ScPO3 (space group R3m)
functional: HSE06
lattice constant a: 5.636 Å
c-axis lattice parameter: 7.786 Å
ρ_calc: 2.882 g/cm^3
avg. NN distance r_NN: 1.713 Å
mean separation ⟨d⟩ between phosphorus and its 3 closest neighbors: 1.635 Å

Bi2O2Se(001) (space group C2/c, #15), 8.6 Å film
functional: HSE06
CBM depth below vacuum: 3.62 eV

WMo2Ge6 (space group Fmmm), (100) surface, 9.3 Å film
functional: v2-sregTM
work function φ: 4.38 eV

Ba3Zn4Ga2 (space group C2/m, #12), neutral Ga antisite on the Zn site (next to 2 Ga and 1 Zn), 27-atom cell
functional: r2SCAN+SOC
N(E) within ~0.4 eV of E_F: 0.805 states/eV per atom

PtAu(100) (space group Cmmm, #65), 9.7 Å film
functional: r2SCAN
surface energy: 1.86 J m⁻²

FePdP (space group P4/nmm)
functional: PBEsol+SOC
N(E) within ~0.2 eV of E_F: 0.920 states/eV per atom

CaHf2Ir2 (space group I4/mmm), (100) surface, 4.4 Å film
functional: optB86b-vdW
remark: doubtful: it includes the strain energy of another functional's geometry
surface energy: 1.68 J m⁻²

Y4ZnGa3 (space group Pmm2, #25), neutral Ga-site vacancy (site 1 of 3), 32-atom cell, from the pure elements
functional: PBEsol
energy of formation: 2.26 eV

Y4PtIn3(110) (space group P4/mmm, #123), 7.5 Å film
functional: HSE06
computed bandgap energy: 0.00 eV

h-ScRuSi(10-10), 17.8 Å film
functional: PBEsol
N(E) within ~0.2 eV of E_F: 0.436 states/eV per atom

LaGaAl3 (space group I4mm, #107)
functional: BEEF-vdW
remark: doubtful: it includes the strain energy of another functional's geometry
ΔE_f: -0.42 eV/atom

Ir2CoZn, (100) film, about 9 Å thick
functional: PBEsol
remark: doubtful
N(E) within ~0.2 eV of E_F: 1.121 states/eV per atom
spin polarisation in the vicinity of the Fermi level: -24.56 %
max. atomic spin moment m_s: 1.461 μB

GdMn2Si2 (space group I4/mmm), (100) surface, 5.8 Å film
functional: HSE03
remark: doubtful: it includes the strain energy of another functional's geometry
surface energy: 1.62 J m⁻²

SrTiSn3(11-20) (space group P6_3/mmc, #194), 13.8 Å film
functional: HSE06
remark: doubtful: it includes the strain energy of another functional's geometry
surface energy: 1.02 J m⁻²

CuHfNS (space group R-3m)
functional: TASK
computed direct band gap: 2.075 eV

BaCuTeO6(11-20) (space group P312, #149), 10.3 Å film
functional: r2SCAN
IP: 6.94 eV